{"formula": "Mg4Nb2O9", "sg": "P-3c1", "xc": "r²SCAN", "density ρ [g/cc]": 4.39, "formation energy with respect to competing phases [meV atom⁻¹]": -16, "cohesive energy (E_coh) [eV/atom]": 6.02}
{"formula": "MgH2F4", "sg": "No. 43", "xc": "r²SCAN+rVV10", "density ρ [g/cc]": 2.59, "formation energy with respect to competing phases [meV atom⁻¹]": 20, "cohesive energy (E_coh) [eV/atom]": 4.03}